{"formula": "amorphous In-Zn oxide (In:Zn = 1:1)", "case": "In atom (bonded to 5 O; 3.00 Å from the defect) at an O vacancy (charge 0; the missing O was bonded to 1 In and 3 Zn; nearest metals Zn at 1.5 Å, Zn at 1.7 Å, Zn at 1.7 Å, Zn at 2.7 Å and In at 3.0 Å)", "xc": "DFT (r2SCAN)", "remark": "such values missed their lab check, which had only other elements; a learned potential made the glass; it may ionize in a larger cell; includes a lasting rearrangement of the glass", "QCC C_Q for In-115 [MHz]": 161, "asymmetry parameter of the nuclear quadrupole interaction": 0.60}
{"formula": "ZB GaAs", "case": "defect pair of beryllium on the gallium site and the hydrogen interstitial, charge 0, C3v symmetry, local vibrational mode: the highest of 4, mainly a stretch of As-H", "xc": "PBEsol at r2SCAN's lattice", "remark": "rough, as the stretch pulls hard on its neighbours", "harmonic wavenumber for a supercell of 64 lattice sites with single-k-point sampling [cm⁻¹]": 1923}
{"formula": "180° DW on (21-30) in wurtzite-type GaP", "case": "IDB*-type boundary kinked every 2½ cells, advancing by displacement of its kinks", "xc": "DFT (r2SCAN)", "remark": "not checked against measurements", "γDW [mJ/m²]": 286.5, "Ea for one-step motion of the whole domain wall, per unit area [mJ/m²]": 196.0, "ΔP between the adjacent domains [μC/cm2]": 188.0}
{"formula": "amorphous Si3N4 film surface with NH2 and NH site densities of 4.3 and 4.3 nm⁻², respectively", "case": "reaction N-H* + HfCp(NMe2)3 → N-Hf(C5H5)(NMe2)2* + HNMe2 (HfCp(NMe2)3 = (cyclopentadienyl)tris(dimethylamido)hafnium) at a full inhibitor layer of butylamine (bound by BuNH2 → C4H11N*; 1.7 per nm²), lateral cell area 1.16 nm², under 10 Pa of gas", "xc": "transition-state theory on ωB97M-V//r2SCAN+rVV10", "remark": "not checked against measurements; an unconfirmed saddle; its edge-sharing tetrahedra may be unusually reactive; one patch of a glass that a learned potential made; the slab has a lower form; with estimated vibrations", "log10 of the forward rate constant from the adsorbed state (s⁻¹) at 250 °C": -0.1}